Calculated properties

According to ωB97M(2)//PBE0-D3(BJ), the gas-phase reaction PtF2 → PtF + F (remark: not checked against measurements; spin-orbit coupling is treated only roughly) has a BDE_298 of 423.5 kJ/mol.
At the r2SCAN level, a substitutional mercury impurity at the indium site (Hg_In) in bixbyite In2O3 (q = -1, 6-fold coordinated In site, host In–O bond lengths 2.13–2.23 Å) shows an O Bader charge averaged over 2 atoms located 2.2 Å from the center of the defect of -1.22 e, an O Bader charge averaged over 4 atoms located 2.4 Å from the center of the defect of -1.24 e, an In Bader charge averaged over 6 atoms located 3.4 Å from the center of the defect of 1.93 e and an In Bader charge averaged over 3 atoms located 3.8 Å from the center of the defect of 1.93 e.
At the LDA level, NaCl-type MgO with 1 Be substituted for Mg per 16 formula units ((111) film at +1% biaxial strain, space group Cm, pseudocubic axes a ≤ b ≤ c) (remark: not checked against measurements; includes local shifts around the defects) shows a mean Mg polar displacement along the a axis of 0.017 Å, an avg. Mg polar shift ∥ b of 0.017 Å, a site-averaged Mg polar displacement δ_c of 0.017 Å and a polarization estimated from nominal ionic charges of 11.3 μC cm⁻².
At the RPBE//rev-vdW-DF2 level, the reaction Ir(CH2CHCH2)* → Ir(CH2CHCH)* + H* on Si-terminated IrSi(011) (axes b < a < c) (remark: this method puts whole depositions too far uphill) shows an energy of reaction with all species adsorbed separately of 0.86 eV.
According to scalar-relativistic Hartree-Fock, the isolated neutral Ar–In diatomic system (ΔE = E_pair − ΣE_atom, lowest electronic state identified) (remark: not checked against measurements) has an E_int at R = 0.25 Å of 9246.1 eV, an E_int at R = 0.3 Å of 6185.5 eV, an E_int at R = 0.35 Å of 4208.3 eV, an E_int at R = 0.4 Å of 2952.8 eV, an E_int at R = 0.45 Å of 2141.9 eV and an E_int at R = 0.5 Å of 1597.7 eV.
According to PBEsol, the band of the umbrella of SiH3 bonded to Si (mixed with the umbrella of SiH3 bonded to Ge; one mode per cell) at the reacting site after the step Si2H6(g) → SiH3* + SiH3* (at neighbouring atoms of two dimers in one row (bare Si and bare Ge)) on Si(001)-(2×1):H surface (termination intact outside the sites involved) (2.4 nm² surface cell) (remark: the product may have lower forms) has a vibrational frequency in the harmonic approximation of 812 cm-1.
At the PBEsol on r2SCAN geometries level, the recoil ejection of NH from the surface of AlN(10-10), with one F on each top Al and one H on each top N (whole NH group kicked along the outward surface normal, 3 N–Al bonds to the surface, group's N atom 1.60 Å below the topmost atom, 0.93 nm² cell, 0 K) (remark: not checked against measurements) shows a single-point removal energy of neutral NH with no geometry optimization of 8.22 eV.
At the ωB97M-V//ωB97X-D3(BJ) level, the gas-phase dissociative electron attachment e⁻ + PtCp(OH) → Pt(OH) + Cp⁻ (remark: not checked against measurements) shows a 0 K thermochemical limit for the reaction of 1.50 eV.